{"compound": "LuAlO₃", "space_group": "Imma", "system": "substitutional Si impurity at the Al site, sublattice concentration 1/8", "method": "r2SCAN+rVV10", "ΔE_sub [eV]": 4.2}
{"compound": "ScRuNiZn", "space_group": "F4̄3m", "system": "substitutional Nb impurity at the Sc site, sublattice concentration 1/8", "method": "mBEEF", "remark": "doubtful: it includes the strain energy of another functional's geometry", "ΔE_sub [eV]": -0.2}
{"compound": "RbK2BiI6", "space_group": "R3", "system": "Ba substituting for K (site 1 of 2), 1 in 8", "method": "PET-OMat-S+D3(BJ) (machine-learned potential)", "ΔE_sub [eV]": -1.5}
{"compound": "Y₈BiTe₄Se₃", "space_group": "R3̄m", "system": "substitutional Br impurity at the Se site, sublattice concentration 1/6", "method": "DFT-r2SCAN", "ΔE_sub [eV]": 1.8}
{"compound": "SrLa₂ZrO₆", "space_group": "R3", "system": "substitutional Ta impurity at the Zr site, sublattice concentration 1/4", "method": "DFT-PBEsol", "ΔE_sub [eV]": 2.8}
{"compound": "Nb₃WV₂C₆", "space_group": "Pm", "system": "substitutional Zr impurity at the Nb site (site 3 of 3), sublattice concentration 1/6", "method": "DFT-HSE06", "ΔE_sub [eV]": -0.7}
{"compound": "Ta2WMo", "space_group": "Fm-3m", "system": "Mn substituting for Mo, 1 in 8", "method": "MS1", "remark": "doubtful: it includes the strain energy of another functional's geometry", "ΔE_sub [eV]": 0.2}
{"compound": "YB₆", "space_group": "Pm3̄m", "system": "substitutional P impurity at the B site, sublattice concentration 1/48", "method": "r2SCAN+D3(BJ)-ATM+SOC", "remark": "doubtful: it includes the strain energy of another functional's geometry", "ΔE_sub [eV]": 3.5}
{"compound": "cubic ZrC", "system": "substitutional Mn impurity at the Zr site, sublattice concentration 1/16", "method": "PET-OMat-S (machine-learned potential)", "ΔE_sub [eV]": 4.0}
{"compound": "Sb₂AsS₂", "space_group": "C2/m", "system": "substitutional Sn impurity at the As site, sublattice concentration 1/6", "method": "DFT (LDA)", "ΔE_sub [eV]": 0.6}
{"compound": "Hg2CuTi-type Mn₂CoGe", "system": "substitutional Pt impurity at the Co site, sublattice concentration 1/8", "method": "DFT-r2SCAN", "remark": "doubtful", "ΔE_sub [eV]": -1.7}
{"compound": "BaWO₄", "space_group": "C2/c", "system": "substitutional Si impurity at the O site, sublattice concentration 1/16", "method": "DFT-PBEsol", "ΔE_sub [eV]": 7.1}
{"compound": "RbRuCl₆", "space_group": "R3̄m", "system": "substitutional O impurity at the Cl site, sublattice concentration 1/24", "method": "SevenNet-l3i5+D3(BJ) (machine-learned potential)", "ΔE_sub [eV]": 0.4}
{"compound": "Zr2Sn2S5Se3", "space_group": "P3m1", "system": "P substituting for S (site 4 of 5), 1 in 20", "method": "HSE06+D3(BJ)", "remark": "doubtful: it includes the strain energy of another functional's geometry", "ΔE_sub [eV]": 3.1}
{"compound": "In₂NP", "space_group": "Cm", "system": "substitutional Se impurity at the P site (site 3 of 3), sublattice concentration 1/9", "method": "r2SCAN+D3(BJ)-ATM", "ΔE_sub [eV]": -0.5}
{"compound": "Pb₃O₄", "space_group": "Pbam", "system": "substitutional Ga impurity at the Pb site (site 2 of 2), sublattice concentration 1/12", "method": "rSCAN", "remark": "doubtful: it includes the strain energy of another functional's geometry", "ΔE_sub [eV]": 0.0}